DFT results

Q: What does HSEsol give for rhombohedral Sn<sub>6</sub>CuAg<sub>5</sub> (R-3) (remark: doubtful: the cell and its end members may not have kept one structure)?
A: The energy relative to the composition-weighted average of SnCu and SnAg in their P63/mmc forms is 6.750 meV/atom.